First-principles data

Compound  Space group  Case  Theory  Remark  Result  measured
cubic PdSn<sub>2</sub>  Fm-3m  -  r2SCAN meta-GGA  -  magnetic moment 0.0 μ_B/atom  -
trigonal Ba<sub>2</sub>CaH<sub>6</sub>  P-3  element: H, temperature: 600, vacancies: 2  PET-MAD, by classical dynamics  -  log₁₀ D<sub>tr</sub> of H (or upper bound) at 600 K for a vacancy fraction of 2% on its sublattice (universal-potential MD) -5.72 cm²/s; log₁₀ σ_H (ionic, 600 K, 2% of H sites vacant, universal-potential MD, value or upper limit) -0.34 S/cm  -
InHf2SbO8  C2/m  -  r2SCAN meta-GGA  -  calculated density 8.05 g/cc; energy above the convex hull of competing phases 20 meV per atom; cohesive energy per atom 6.11 eV/atom  -
monoclinic SrNb<sub>2</sub>O<sub>3</sub>(PO<sub>4</sub>)<sub>2</sub>  Cm  -  r2SCAN meta-GGA  -  calculated density 3.84 g/cc; energy above the convex hull of competing phases 20 meV per atom; cohesive energy per atom 6.12 eV/atom  -
Sr2Ni3  P-3m1  (0001) surface, no spin  DFT (PBE)  -  surface energy per unit area 0.3 J/m^2  -
H<sub>3</sub>CO–Si–O–Si(CH<sub>2</sub>)–NH<sub>2</sub> surface dimer  -  -  DFT (PBE)  -  E<sub>strain</sub> + E<sub>steric</sub> 1.04 eV per dimer  -
LuAlCO  R-3m  (01-12) surface  r2SCAN meta-GGA  -  surface energy per unit area 1.5 J/m^2  -
InAs at +0.5% strain  -  -  HSE with spin-orbit coupling, exact exchange interpolated by composition  -  intervalley separation from Γ to the lowest X or L valley 1.19 eV  -
orthorhombic aluminum oxide bromide  Pmmn  -  DD-r²SCANH with spin-orbit coupling  -  theoretical band gap 7.0 eV  -
monoclinic K<sub>2</sub>CdP<sub>2</sub>O<sub>7</sub>  C2  -  r2SCAN meta-GGA  -  heat of formation -2.3 eV/atom  -
DyCoSi  Pnma  -  r2SCAN meta-GGA  4f moments left out  magnetic moment 0.0 μ_B/atom  -
rhombohedral cesium triiodogermanate  -  -  HSE06 hybrid DFT  -  theoretical band gap 1.1 eV  band gap 1.6 eV
BAs with Be impurities at 10^19.75 cm⁻³, grown at 900 °C under conditions corresponding to 1 on a scale from anion-poor (0) to anion-rich (1)  -  -  Ours   (r²SCAN)  in holes, at the solubility limit  log10 of the doping limit in cm⁻³ 19.52  -
rhombohedral Cs<sub>6</sub>Al<sub>4</sub>O<sub>9</sub>  R-3m  -  DFT (PBE)  -  calculated density 4.60 g/cc; energy above the convex hull of competing phases 14 meV per atom; cohesive energy per atom 4.68 eV/atom  -
orthorhombic CaThSi<sub>3</sub>  Cmcm  rich: Si  r²SCAN+rVV10  -  γ<sub>surf</sub> for the energetically favoured termination of the easiest face under Si-richest conditions 0.67 J/m^2; Φ for the most stable face and termination at the Si-rich extreme 2.12 eV  -
CeRu2OsB2  Cmmm  (010) surface  r²SCAN+rVV10  -  surface energy per unit area 2.8 J/m^2  -
monoclinic Nd<sub>2</sub>GaAlO<sub>6</sub>  P2<sub>1</sub>/c  -  GW (G₀W₀@r²SCAN)  4f levels left out  theoretical band gap 6.9 eV  -
tetragonal Ca<sub>3</sub>Mg<sub>4</sub>Si<sub>4</sub> (001)  I4/mmm  -  r2SCAN meta-GGA  on (001), nearest to Ca and Si  dissociative adsorption barrier of gas-phase H<sub>2</sub> (r2SCAN) 0.47 eV; r2SCAN saddle-point energy for H<sub>2</sub> dissociation 0.47 eV; r²SCAN co-adsorption energy of adjacent H<sub>2</sub> fragments 0.17 eV  -
cubic Co<sub>3</sub>CuAl<sub>4</sub>  Im-3m  -  r2SCAN meta-GGA  -  volume per atom 12 Å³ per atom  -
costibite (cobalt sulfoantimonide)  -  -  r²SCAN+rVV10  -  calculated density 7.00 g/cc; energy above the convex hull of competing phases 13 meV per atom; cohesive energy per atom 4.01 eV/atom; density of states at the Fermi energy 0.05 per eV per atom  density 6.87 g/cm³ (marcasite type, 298 K, ordered, mineral costibite, X-ray density)
C15 LaIr<sub>2</sub> (311)  -  -  r2SCAN meta-GGA  -  surface energy per unit area 1.8 J/m^2  -
MoS2, doped with 10^18 cm⁻³ P, grown at 635 °C with anion share 0.65  -  -  HSE06 defect energies in mass action  in holes, at the solubility limit  log10 of the doping limit in cm⁻³ 16.21  -
tetragonal LaPd  I4<sub>1</sub>/amd  -  DFT (PBE)  -  magnetic moment 0.0 μ_B/atom  -
triclinic Pb<sub>2</sub>LaF<sub>7</sub>  P1  -  r2SCAN meta-GGA  -  volume per atom 16 Å³ per atom  -
GdZrSb  I4/mmm  -  r²SCAN+rVV10  -  volume per atom 26 Å³ per atom  -
Hg3O2Cl2  P21/c  -  r2SCAN meta-GGA  -  heat of formation -0.6 eV/atom  -
Cd2V2O7  Fd-3m  (110) surface  r²SCAN+rVV10  -  ionisation potential from a semi-local functional 6.92 eV; depth of the conduction band minimum below the vacuum level in semilocal DFT 5.31 eV  -
copper (111) face modified by adding 2 C and 2 O and removing 1 Cu (structure no. 802879)  -  -  Ours   (PBEsol)  -  E − E<sub>start</sub> -2.22 eV  -
rhombohedral LiLa<sub>2</sub>Th<sub>2</sub>Te<sub>5</sub>  R-3m  -  r²SCAN+rVV10  -  magnetic moment 0.0 μ_B/atom  -
tetragonal YNi<sub>2</sub>Si<sub>2</sub>  I4/mmm  -  r2SCAN meta-GGA  -  calculated density 5.89 g/cc; energy above the convex hull of competing phases -60 meV per atom; cohesive energy per atom 5.43 eV/atom; density of states at the Fermi energy 0.58 per eV per atom  -
rhombohedral La<sub>3</sub>Hf<sub>5</sub>Be<sub>12</sub>  R-3m  -  r2SCAN meta-GGA  -  magnetic moment 0.0 μ_B/atom  -
rhombohedral ThOCl  R-3m  -  r²SCAN+rVV10  -  calculated density 7.18 g/cc; cohesive energy per atom 6.72 eV/atom  -